Computed values

According to PET-OMat-S (machine-learned potential), a tetragonal ScFe$_4$Si$_2$(001) slab (space group P4$_2$/mnm) (t$_{film}$ = 5.6 Å) has a specific surface energy of 2.37 J/m^2.
According to r²SCAN, a tetragonal Ti$_2$MoGe$_2$(100) slab (space group P4/mbm) (t$_{film}$ = 13.2 Å) has an average distance from each atom to its closest neighbor of 2.560 Å, a height difference between the highest and lowest nuclei in the film of 12.23 Å and a smallest interatomic separation of 2.493 Å.
At the HISS level, hexagonal LaGd$_3$Cd$_{12}$ (space group P$\bar{6}$m2) shows a density of states within about 0.4 eV of the Fermi energy of 0.436 states/eV per atom, a spin polarization around the Fermi energy of -6.57 % and a largest atomic spin magnetic moment of 7.243 Bohr magnetons.
According to r2SCAN+SOC, orthorhombic Ta$_3$MoSi$_2$ (space group Fmm2) (remark: doubtful: it includes the strain energy of another functional's geometry) has a formation energy per atom of -0.54 eV per atom.
According to r²SCAN, a neutral Ge vacancy (next to 4 Sn) in Sn3Ge5 (space group P-4m2) (32-atom cell) has an average outward relaxation of the first-neighbor shell around the defect of -0.366 Å and a maximum displacement of a host atom from its unrelaxed position of 0.381 Å.
According to r²SCAN, a tetragonal Mn$_2$AgAl$_3$(101) slab (space group P4/mmm) (t$_{film}$ = 10.7 Å) has an average distance from each atom to its closest neighbor of 2.657 Å, a height difference between the highest and lowest nuclei in the film of 9.908 Å and a smallest interatomic separation of 2.612 Å.
According to PBEsol+DMFT, W substituting for Fe (8-fold site) in Fe3Al2Si3 (space group P-1) (1 in 12) has a largest screened d-shell local moment in the paramagnetic phase of 0.281 Bohr magnetons and a largest instantaneous d-electron local moment of 1.658 Bohr magnetons.
At the r²SCAN level, the point defect $\mathrm{V_{Sr}}^{0}$ (site 2 of 2) in trigonal Sr$_3$Cu$_4$As$_4$ (space group P$\bar{3}$m1) (33-atom supercell) shows a density of states within about 0.4 eV of the Fermi energy of 0.401 states/eV per atom.
At the r²SCAN level, the point defect $\mathrm{Pt_{Bi}}^{0}$ in tetragonal Pt$_5$SiBi (space group P4/mmm) (28-atom simulation cell, with respect to the elemental phases) shows a ΔE$_f$ of 0.06 eV.
According to HSE06, a (101) film of YAuBi$_2$ (~8 Å slab cut parallel to {112} of the tetragonal parent structure, with Sb occupying the outermost Bi sites) has a calculated E$_{gap}$ of 0.00 eV.
At the PET-OMat-S (machine-learned potential) level, a rhombohedral Fe$_2$Sb$_3$(10$\bar{1}$1) slab (space group R$\bar{3}$c) (t$_{film}$ = 7.8 Å) shows a specific surface energy of 0.99 J/m^2.
According to revPBE0, the point defect $\mathrm{Sb_{S}}$ in monoclinic Ba$_3$SSe$_2$ (space group C2/c) (1-in-6 replacement) has a calculated E$_{gap}$ (HOMO-LUMO) of 1.515 eV and a total spin magnetic moment of the cell of 1 Bohr magnetons.
At the HSE06 level, the point defect $\mathrm{V_{Se}}^{0}$ in triclinic Pb$_4$S$_2$SeTe (space group P$\bar{1}$) (32-atom simulation cell, with respect to the elemental phases) (remark: doubtful: it includes the strain energy of another functional's geometry) shows a ΔE$_f$ of 2.41 eV.
At the rMS-RPBEl level, the point defect $\mathrm{C_{i}}^{0}$ in orthorhombic HfFeB$_4$ (space group Cmmm) (24-atom supercell) shows a density of states within about 0.4 eV of the Fermi energy of 0.339 states/eV per atom.
At the HSE06 level, monoclinic Ag$_2$Zn$_8$Ga (space group C2/m) shows a density of states within about 0.4 eV of the Fermi energy of 0.242 states/eV per atom.
Experiment gives bulk TiSi2 (ε) a band gap of 0 eV (metallic, no gap). At the HSE06 level, a C40 titanium disilicide(0001) slab (t$_{film}$ = 6.5 Å) shows a calculated E$_{gap}$ of 0.00 eV.